crystal & symmetry & experiment & method & calculated band-gap energy [eV] \\
\hline
LaTiN$_{2}$ & Pmmn, #59 & - & HSE06 hybrid DFT & 0.00 \\
Ta$_{2}$NbTe$_{2}$S$_{4}$ & P3m1, #156 & - & HSE06 hybrid DFT & 0.00 \\
KNaY$_{2}$Cl$_{8}$ & P2/m, #10 & - & HSE06 hybrid DFT & 5.57 \\
C2H8Br3CuNO & P-1 & - & HSE06 hybrid DFT & 2.24 \\
C$_{30}$H$_{40}$S$_{2}$ & P$\bar{1}$, #2 & - & HSE06 hybrid DFT & 3.47 \\
HPOF$_{2}$ & Pbca, #61 & - & HSE06 hybrid DFT & 8.99 \\
Cu$_{3}$Ti$_{3}$NbO$_{12}$ & R$\bar{3}$, #148 & - & HSE06 hybrid DFT & 0.76 \\
Ce2ON & R-3m & - & r2SCAN meta-GGA & 0.00 \\
W$_{2}$MoTe$_{4}$Se$_{2}$ & P3m1, #156 & - & HSE06 hybrid DFT & 0.74 \\
LiCe$_{2}$AgO$_{2}$Te$_{2}$ & P$\bar{4}$m2, #115 & - & HSE06 hybrid DFT & 2.55 \\
LaBi$_{3}$Ti$_{3}$O$_{12}$ & Pc, #7 & - & r2SCAN meta-GGA & 2.79 \\
Bi$_{2}$Se$_{3}$ & R$\bar{3}$c, #167 & Bi2Se3 (tetradymite, R-3m): band gap 0.27 eV (298 K) & HSE06 hybrid DFT & 1.02 \\
C19H13BrO & P-1 & - & r²SCAN+rVV10 & 2.34 \\
C30H22N2S6 & P-1 & - & HSE06 hybrid DFT & 0.58 \\
In$_{2}$NpCl$_{6}$ & P4$_{2}$/mnm, #136 & - & HSE06 hybrid DFT & 1.81 \\
Rb$_{2}$BaHg$_{2}$Se$_{4}$ & C2/m, #12 & - & HSE06 hybrid DFT & 1.68 \\
Tl$_{2}$NiCrF$_{6}$ & I4/mmm, #139 & - & HSE06 hybrid DFT & 2.41 \\
Ca$_{2}$Pt$_{3}$AgGa$_{4}$ & P$\bar{4}$m2, #115 & - & r2SCAN meta-GGA & 0.00 \\
V$_{5}$CrGa$_{2}$ & P$\bar{4}$m2, #115 & - & r2SCAN meta-GGA & 0.00 \\
Rb$_{3}$Hg$_{2}$F$_{9}$ & P$\bar{3}$m1, #164 & - & HSE06 hybrid DFT & 0.47 \\
Pd$_{8}$Cu$_{2}$Si & C2/m, #12 & - & r2SCAN meta-GGA & 0.00 \\
SrGa2O4 & P21/c & SrGa2O4 (phase not stated): optical gap 4.7 eV (optical absorption) & HSE06 hybrid DFT & 4.93 \\
BaPb$_{2}$Te$_{3}$ & Immm, #71 & - & HSE06 hybrid DFT & 1.81 \\
FrRbSO$_{4}$ & P3m1, #156 & - & HSE06 hybrid DFT & 6.37 \\
C$_{4}$H$_{10}$Cl$_{4}$HfSe$_{2}$ & P2$_{1}$, #4 & - & HSE06 hybrid DFT & 4.56 \\
C$_{12}$H$_{14}$CuN$_{4}$O$_{5}$ & C2, #5 & - & HSE06 hybrid DFT & 3.40 \\
Cu2ZnHfS4 & I-42m & - & HSE06 hybrid DFT & 2.40 \\
pyrite-type NiSe$_{2}$ & - & - & HSE06 hybrid DFT & 1.60 \\
ZnAlPS & R3m, #160 & - & HSE06 hybrid DFT & 3.00 \\
SrCuV$_{2}$O$_{7}$ & Pnma, #62 & - & HSE06 hybrid DFT & 3.62 \\
Ba$_{2}$PbUS$_{6}$ & C2/m, #12 & - & r²SCAN+rVV10 & 0.77 \\
AgCuIrF$_{6}$ & P4$_{2}$nm, #102 & - & r2SCAN meta-GGA & 0.00 \\